Simulation summary

When a free-standing 3.01 nm thick (111) film of TiAl in P4/mmm (indices of the four-atom cell, 13 atomic layers) is calculated with RPBE on rescaled r2SCAN geometries (remark: functionals differ widely on its moments), the max. site magnetic moment is 0.91 μ_B, the lowest signed atom-resolved magnetic moment (positive along the largest moment) is -0.09 μ_B and the net total of the atom-resolved magnetic moments (26-atom cell) is 1.96 μ_B. When an O atom (of a hydroxyl; neighbours Zn at 1.94 Å (which has 4 O), In at 2.06 Å (5 O); H at 0.987 Å; 0.99 Å from the defect) at interstitial H (charge +1; as a hydroxyl; nearest metals Zn at 2.5 Å, In at 2.7 Å, Zn at 2.7 Å, In at 2.8 Å and In at 3.5 Å) in amorphous mixed oxide of indium, gallium and zinc in the atomic proportions 2:1:2 is calculated with r2SCAN ΔSCF (remark: a learned potential made the glass; includes a lasting rearrangement of the glass; without the cell's charged background, about 0.2 eV higher per unit of positive charge), the O 1s core-level shift (CLS) from the mean O binding energy in the pristine film is 1.49 eV.